Calculated properties

## K3Mg2Ti2F13 (Immm)
r²SCAN+U results
maximum magnetic moment on an individual atom: 0.69 μ_B
magnetisation μ0M: 0.00 T
E(lowest non-FM order) − E(FM): -23 meV per magnetic atom

## Cs15Mn2O3 (P-6)
DFT-r2SCAN results
calculated density: 1.78 g cm⁻³
decomposition energy ΔEd (compound minus competing phases): 55 meV per atom
cohesive energy (E_coh): 1.79 eV/atom
electronic density of states at the Fermi level N(EF): 0.74 per eV per atom

## Be2OF2 (Cmc21)
DFT-r2SCAN results
formation enthalpy: -3.2 eV/atom

## Tl2MnF5·H2O (Cmcm)
r²SCAN+U+rVV10 results
theoretical bandgap: 2.1 eV

## La5Cu2O10 (I4/mmm)
DFT-PBE results
magnetization M: 0.1 Bohr magnetons per atom

## YAuAl (P-62m), no spin
DFT-r2SCAN results
formation enthalpy: -0.9 eV/atom

## monoclinic lanthanum cobalt manganite
r²SCAN+U fit to orders, mean field results
Curie temperature TC in the mean-field approximation (energy-mapping method): 380 K

## Rb2TiTaTe6 (P2/c)
r²SCAN+rVV10 results
V/N: 33 Å³/atom

## LiScSiO4 (Pnma)
the RPA on formation and cohesion (on PBEsol's orbitals) results
E_f (RPA): -3.21 eV/atom
E_coh (RPA): 5.93 eV/atom

## BaLaNiCoO6 (R-3)
r²SCAN+U results
theoretical bandgap: 1.0 eV

## TlCuF4 (I4/mcm)
DFT-r2SCAN results
V/N: 14 Å³/atom

## TiSnF8 (Pc)
r²SCAN+rVV10 results
magnetization M: 0.0 Bohr magnetons per atom

## Li2MgAl (Fm-3m)
DFT-PBE results
V/N: 17 Å³/atom

## MnCuP (P4/nmm)
r²SCAN+rVV10 results
maximum magnetic moment on an individual atom: 3.60 μ_B
magnetisation μ0M: 0.00 T
E(lowest non-FM order) − E(FM): -373 meV per magnetic atom

## Mg3Cr2Tc3O12 (R3)
r²SCAN+U results
V/N: 10 Å³/atom

## Hf2HgSe (P63/mmc)
DFT-r2SCAN results
shear modulus G: 47 GPa
Young's modulus: 125 GPa